Simulation summary

Formula  Symmetry  Functional  K0 [GPa]
Ni3Co3Sn2  Pmm2, #25  PET-OMat-S (machine-learned potential)  158